* rearranged form of fluorinated α-Al2O3(1-102), with terminal F and bridging F, after replacing 3.3 O per nm² by 2 F each, reaction O(surface) + 2 HF(g) → 2 F(surface) + H2O(g), 1.22 nm² cell: RPA@PBEsol//r2SCAN+rVV10 (remark: not checked against measurements; a rebuilt layer, which a real surface needn't reach) mean reaction energy between zero coverage and this coverage -1.56 eV
* O/Ag(111) with 27.8 O atoms nm⁻² adsorbed on the originally clean surface, reaction 1/2 O2(g) → O(surface), cell area 0.86 nm²: RPBE//r2SCAN+rVV10 (remark: r2SCAN+rVV10 missed its lab check; a rebuilt layer, which a real surface needn't reach; the slab may be too thin) mean reaction energy between zero coverage and this coverage 0.06 eV, coverage-averaged reaction energy, 20.9 nm⁻² → this coverage 0.12 eV
* tetragonal SrTiO3(001) in a reconstructed, hydroxylated SrO-terminated form with OH shared between two Sr and lattice OH, after adsorption of 1.7 HF nm⁻², reaction HF(g) → HF(surface, split or whole), cell area 1.21 nm²: HSE06//r2SCAN+rVV10 (remark: not checked against measurements) mean reaction energy between zero coverage and this coverage -1.58 eV, coverage-averaged reaction energy, 0.8 nm⁻² → this coverage -1.63 eV
* Br adsorbed on clean Si(111)-2×2 (adatom and rest-atom structure), 10.4 atoms/nm², reaction 1/2 Br2(g) → Br(surface), cell area 1.53 nm²: RPBE//r2SCAN+rVV10 (remark: r2SCAN+rVV10 missed its lab check on metals; a rebuilt layer, which a real surface needn't reach) mean reaction energy between zero coverage and this coverage -1.48 eV, coverage-averaged reaction energy, 7.8 nm⁻² → this coverage -0.64 eV